First-principles data

Ti diffusion along the (10-12)[1-210] symmetric tilt grain boundary in hcp Ru by GGA-PBEsol (remark: the same calculation in r2SCAN missed its lab check) → energy change on segregation from the lowest-energy site in bulk Ru (negative if energetically favourable) -0.41 eV